First-principles data

Task: estimate the r²SCAN result for interstitial O in amorphous InGaZnO4 (charge 0, as a peroxide ion, with O bonded to Ga at 1.95 Å, Ga at 2.16 Å, and O bonded to Zn at 1.99 Å, Ga at 2.03 Å) (remark: a learned potential made the glass).
Answer: oxygen–oxygen bond length 1.481 Å, largest harmonic vibrational wavenumber with only the defect atoms free to move 880 cm⁻¹ and average Bader charge of those O atoms -0.71 e

Q: What does r²SCAN give for interstitial oxygen in amorphous indium zinc oxide (In:Zn = 2:1) (charge 0, as a peroxide ion, with O bonded to In at 2.21 Å, In at 2.27 Å, In at 2.27 Å, and O bonded to In at 2.09 Å, In at 2.36 Å, In at 2.64 Å) (remark: a learned potential made the glass)?
A: The oxygen–oxygen bond length is 1.489 Å, the largest harmonic vibrational wavenumber with only the defect atoms free to move is 846 cm⁻¹ and the average Bader charge of those O atoms is -0.71 e.

Task: estimate the r²SCAN result for interstitial oxygen in amorphous indium zinc oxide (In:Zn = 1:2) (charge 0, as a peroxide ion, with O bonded to Zn at 2.05 Å, Zn at 2.05 Å, Zn at 2.09 Å, and O bonded to Zn at 2.04 Å, In at 2.19 Å) (remark: a learned potential made the glass).
Answer: oxygen–oxygen bond length 1.484 Å, largest harmonic vibrational wavenumber with only the defect atoms free to move 869 cm⁻¹ and average Bader charge of those O atoms -0.71 e